Calculated properties

Task: estimate the GGA-PBEsol result for MnVP2 [Pmn21].
Answer: maximum first-shell bond length around vanadium 2.381 angstrom

Task: estimate the DFT-LDA result for WVO4 [Cmmm] ((001) plane strained biaxially by -2%).
Answer: maximum first-shell bond length around vanadium 1.908 angstrom and strain along the (001) plane normal 1.905 %

Q: What does GGA-PBEsol give for brannerite-type CdV2O6 [C2/m] (+3% biaxial strain in the (010) plane)?
A: The maximum first-shell bond length around vanadium is 1.842 angstrom and the strain along the (010) plane normal is -1.805 %.

Task: estimate the GGA-PBEsol result for NbV2Si6 [C222] (at a pressure of 2 GPa).
Answer: maximum first-shell bond length around vanadium 2.711 angstrom and volumetric strain -1.061 %

Task: estimate the DFT-LDA result for Pb2TiVS6 [Pmm2] ((001) plane strained biaxially by -0.8%).
Answer: maximum first-shell bond length around vanadium 2.058 angstrom and strain along the (001) plane normal 2.706 %

Q: What does GGA-PBEsol give for Ta2Nb2VN5 [Imm2] (at 2 GPa)?
A: The maximum first-shell bond length around vanadium is 2.187 angstrom and the volumetric strain is -0.597 %.

Q: What does DFT-LDA give for VTaSi2 [Pmmm] (at a pressure of 5 GPa)?
A: The maximum first-shell bond length around vanadium is 2.865 angstrom and the volumetric strain is -2.500 %.

Task: estimate the r²SCAN result for Ta3VO10 [Pm] (at 15 GPa).
Answer: maximum first-shell bond length around vanadium 1.716 angstrom and volumetric strain -6.237 %

Task: estimate the GGA-PBE result for TiVO4 [Pc] ((001) plane strained biaxially by +0.75%).
Answer: maximum first-shell bond length around vanadium 2.056 angstrom and strain along the (001) plane normal -0.520 %

Task: estimate the GGA-PBEsol result for VCr3B3C [Amm2] (-1.6% biaxial strain in the (001) plane).
Answer: maximum first-shell bond length around vanadium 2.302 angstrom and strain along the (001) plane normal 1.055 %

Task: estimate the GGA-PBE result for Ti3VO8 [Cm] ((001) plane strained biaxially by -0.5%).
Answer: maximum first-shell bond length around vanadium 1.666 angstrom and strain along the (001) plane normal 0.451 %

Task: estimate the GGA-PBE result for Ti3VB4 [Pm] ((001) plane strained biaxially by +2%).
Answer: maximum first-shell bond length around vanadium 2.314 angstrom and strain along the (001) plane normal -0.932 %